Calculated properties

Crystal	Case	Method	Remark	Harmonic frequency [cm-1]
low-cristobalite SiO2(101) (single-silanol coverage: 4.9 nm⁻²)	band of the symmetric In-C stretch of CH3 bonded to In (one mode per cell) at the reacting site after the step Hf-O-H* + InMe3 → Hf-O-InMe2* + CH4 (earlier: HfCl4 binds at O-H and loses Cl as HCl, then H2O replaces the grafted group's Cl with OH, releasing HCl (three times)), cell area 1.6 nm²	rev-vdW-DF2	such values missed their lab check in r2SCAN+rVV10; the product may have lower forms	461